Calculations on In₂CS in R3m, No. 160 with SevenNet-l3i5+D3(BJ) (machine-learned potential) yield a ΔHf of 0.12 eV per atom. Calculations on Mo2Sn2S7Se in P3m1 with optB88-vdW (remark: doubtful: it includes the strain energy of another functional's geometry) yield a ΔHf of -0.49 eV per atom. Calculations on Fe3Ni3Se4 in Cm with PET-OMat-S (machine-learned potential) yield a ΔHf of -0.06 eV per atom. With DFT-PBE, we obtain for spinel cadmium indium oxide (remark: doubtful: it includes the strain energy of another functional's geometry) a ΔHf of -1.40 eV per atom. With DFT (LDA), we obtain for MgCd₂ZnS₄ in P3m1, No. 156 (remark: doubtful: it includes the strain energy of another functional's geometry) a ΔHf of -0.92 eV per atom. With PET-OMAD-S+D3(BJ) (machine-learned potential), we obtain for rock-salt gallium mononitride a ΔHf of -0.30 eV per atom. In the lab, GaN (P63mc) shows a formation enthalpy of -37.7 kcal/mol (standard heat of formation extracted from N2 equilibrium pressure curve, equilibrium N2 pressure). Calculations on Hf4CP4 in I4/mmm with SCAN (remark: doubtful: it includes the strain energy of another functional's geometry) yield a ΔHf of -0.62 eV per atom. With DFT-PBEsol, we obtain for NdAu₂Ge₂ in I4/mmm, No. 139 a ΔHf of -0.59 eV per atom. With DFT-r2SCAN, we obtain for Ca2MgH4As2O10 in P-1 (remark: doubtful: it includes the strain energy of another functional's geometry) a ΔHf of -2.04 eV per atom. With DFT (LDA), we obtain for Ba3Sn2Te7 in I4/mmm (remark: doubtful: it includes the strain energy of another functional's geometry) a ΔHf of -0.89 eV per atom. With DFT-PBEsol, we obtain for FeMg₃S₈ in R3̄, No. 148 a ΔHf of -0.83 eV per atom. Calculations on ZrTi3Si3Ge in Pm with PET-OMAD-S (machine-learned potential) yield a ΔHf of -0.84 eV per atom. With DFT-PBEsol, we obtain for Ba₅OSe₄ in I4/mmm, No. 139 a ΔHf of -2.02 eV per atom. Calculations on ScYN₂ in P2/m, No. 10 with PET-OMAD-S (machine-learned potential) yield a ΔHf of -1.93 eV per atom. With PET-OMAD-S (machine-learned potential), we obtain for gallium monotelluride in F4̄3m, No. 216 (remark: doubtful: it includes the strain energy of another functional's geometry) a ΔHf of 0.00 eV per atom. Experiment gives GaTe (C2/m) a formation enthalpy of -78.8 kJ/mol, or -0.40835 eV/atom (298 K, calorimetry). Calculations on HfTi₃Si₄ in Pmc2₁, No. 26 with DFT-PBE yield a ΔHf of -0.76 eV per atom.